First-principles data

crystal & system & functional & remark & result \\
\hline
InGaZnO$_{4}$ in a low-density amorphous state at 4.75 g/cm³ & O atom (neighbours Ga at 1.84 Å (which has 4 O), Zn at 1.89 Å (3 O), In at 2.09 Å (4 O); 2.82 Å from the defect) at an O vacancy (charge +2; the missing O was bonded to 1 In, 1 Ga and 1 Zn; nearest metals In at 2.3 Å, Zn at 2.4 Å, Ga at 2.7 Å, Zn at 2.9 Å and Zn at 3.5 Å), 1 eV broadening, energy scale calibrated to ZnO's measured peak & r2SCAN with half a core hole & not checked against measurements; a learned potential made the glass; includes a lasting rearrangement of the glass & X-ray absorption cross-section σ at O K-edge peak 1 of 5 1.17 Mb; cross section at the 2nd of 5 maxima in the O K-edge NEXAFS 0.90 Mb; O K-edge XAS peak height (absolute cross section, 3rd of 5 peaks) 0.82 Mb; σ$_{peak}$ (O K-edge, peak 4 of 5) 0.72 Mb; σ$_{peak}$ (O K-edge, peak 5 of 5) 0.65 Mb \\
α-cristobalite SiO$_{2}$(101) terminated by 4.9 non-geminal single silanol groups per nm² & reaction O-AlMe2* → O-Al(CH2)* + CH4 (hydrogen transfer between ligands; following O-H* + AlMe3 → O-AlMe2* + CH4; the grafted Al is bonded to one O and one OH of the surface), 1.63 nm² cell & HSE06-D3(BJ)//r2SCAN+rVV10 & not checked against measurements; other bonds change too & net reaction energy to the desorbed, separated products -0.77 eV; reaction energy to the adsorbed products, before desorption -0.93 eV; energy needed to release the adsorbed product into the gas phase 0.15 eV \\